Computed values

1. DySb3S6 in P21/m: r2SCAN+rVV10 (remark: 4f levels left out) calculated Kane energy at the minimum direct band gap 0.07 eV
2. SrGeTeO6 in P312: r2SCAN calculated Kane energy at the minimum direct band gap 0.07 eV
3. VMnCuO4 in Cmcm: r2SCAN+U calculated Kane energy at the minimum direct band gap 0.09 eV, calculated optical absorption edge minus bandgap 0.14 eV, optical anisotropy Δn (589 nm) 0.952, refractive index at a wavelength of 589 nm 3.24
4. ZnMg2S3 in Cc: r2SCAN+rVV10 calculated Kane energy at the minimum direct band gap 11.02 eV
5. Zn3K2Se4 in Ibam: r2SCAN calculated Kane energy at the minimum direct band gap 6.24 eV
6. Co3(C2O4)(SeO3)2 in C2/m, gap: HSE06, wavelength: 193, thickness: 500: r2SCAN+rVV10 calculated Kane energy at the minimum direct band gap 0.06 eV
7. ReLa2O5 in I4/m, gap: HSE06, wavelength: 589, thickness: 500: r2SCAN calculated Kane energy at the minimum direct band gap 0.00 eV
8. MgGa2SiN4 in Pmn21: r2SCAN calculated Kane energy at the minimum direct band gap 3.85 eV